| compound | space group | theory | remark | effective mass of electrons [m₀] |
|---|---|---|---|---|
| Mg2Zn4S3Se3 | P2/m | r²SCAN | doubtful: the gap is so narrow that the bands may be inverted | 0.24 |
| ordered SnS0.25Se1.75 | P3m1 | r²SCAN | - | 0.35 |
| Na3Ag2AuC6 | C2/m | mBJ | - | 0.40 |
| K2LiIrCl6 | I4/m | DFT-LDA | - | 1.18 |
| Mg3HgO4 | Cmmm | PBEsol+D3 | - | 0.21 |
| ordered Cd0.5Hg0.25Zn0.25Te | Pm | DFT-LDA | doubtful: the gap is so narrow that the bands may be inverted | 0.03 |
| Mg2AlNO2 | Cmc21 | HSE | - | 0.33 |
| BeCdZnS3 | Cm | DFT-LDA | - | 0.20 |
| B4P2AsSb | P-4m2 | HSE | - | 0.30 |
| HfPt2S4Se2 | P-3m1 | r²SCAN | - | 0.63 |
| Sc4Al3N7 | R3m | r²SCAN | - | 0.41 |
| CdIn2SeTe3 | P1 | DFT-LDA | - | 0.07 |